DFT results

1. Ga4Al3P4As3 (R3m): PET-OMAD-S (machine-learned potential) volume per atom 21 Å3/atom